compound, case, functional, remark, result
methylated a-SiO2 (SiOCH model) with 2.8 Si-CH3 and 1.4 OH per nm², "Ge2H6 adsorbed, 1.45 nm² cell", transition-state theory on r2SCAN+rVV10, not checked against measurements; one patch of a glass that a learned potential made; the slab may have a lower form, "Arrhenius activation energy E_a,des for desorption of the intact molecule, T = 250 °C 0.31 eV; log10 of the desorption prefactor of the molecularly adsorbed species in s⁻¹ at 250 °C 15.7; 150 °C rate constant for desorption as the intact molecule, as log10(k/s⁻¹) 12.0; 250 °C rate constant for desorption as the intact molecule, as log10(k/s⁻¹) 12.7"
clean (110) surface of tungsten, "MoCl5 adsorbed on a full inhibitor layer of diethyl disulfide (bound by Et2S2 → 2 C2H5S*; 2.7 per nm²), 1.48 nm² cell", transition-state theory on rev-vdW-DF2//r2SCAN+rVV10, "not checked against measurements; the inhibitors move aside, over an unknown barrier; with estimated vibrations", "Arrhenius activation energy E_a,des for desorption of the intact molecule, T = 400 °C 3.56 eV; 250 °C rate constant for desorption as the intact molecule, as log10(k/s⁻¹) -15.6; 400 °C rate constant for desorption as the intact molecule, as log10(k/s⁻¹) -8.0; 550 °C rate constant for desorption as the intact molecule, as log10(k/s⁻¹) -3.1"
amorphous Si3N4 with surface densities of 4.3 NH2 and 4.3 NH per nm², "bis(cyclopentadienyl)ruthenium adsorbed on a full inhibitor layer of acetylacetone (enol) (bound by Hacac + NH2* → C5H7O2* + NH3; 3.4 per nm²), 1.16 nm² cell", transition-state theory on optB88-vdW//r2SCAN+rVV10, not checked against measurements; one patch of a glass that a learned potential made; the slab has a lower form; with estimated vibrations, "Arrhenius activation energy E_a,des for desorption of the intact molecule, T = 250 °C 0.66 eV; 150 °C rate constant for desorption as the intact molecule, as log10(k/s⁻¹) 8.4; 250 °C rate constant for desorption as the intact molecule, as log10(k/s⁻¹) 9.9; 350 °C rate constant for desorption as the intact molecule, as log10(k/s⁻¹) 10.9"
clean (0001) surface of ruthenium, "tetrakis(tert-butoxo)hafnium adsorbed on a full inhibitor layer of acetylacetone (enol) (bound by Hacac → C5H7O2* + ½ H2; 2.5 per nm²), 1.57 nm² cell", transition-state theory on rev-vdW-DF2//r2SCAN+rVV10, not checked against measurements; with estimated vibrations, "Arrhenius activation energy E_a,des for desorption of the intact molecule, T = 250 °C 0.88 eV; 150 °C rate constant for desorption as the intact molecule, as log10(k/s⁻¹) 10.4; 250 °C rate constant for desorption as the intact molecule, as log10(k/s⁻¹) 12.4"